With r2SCAN molecular dynamics, we obtain for the recoil ejection of H from the surface of clean Cu(111) + 13.7 H/nm² (2.76 eV H recoil perpendicular to and away from the surface, outermost site, 3 H–Cu surface bonds, cell area 0.66 nm², 0 K, one run) a magnetization integrated over the atomic spheres of the H at 2.42 fs of 0.00 μ_B, a magnetization integrated over the atomic spheres of the H at 5.38 fs of 0.00 μ_B, a magnetization integrated over the atomic spheres of the H at 9.9 fs of 0.30 μ_B and a magnetization integrated over the atomic spheres of the H at 15.62 fs of 0.35 μ_B.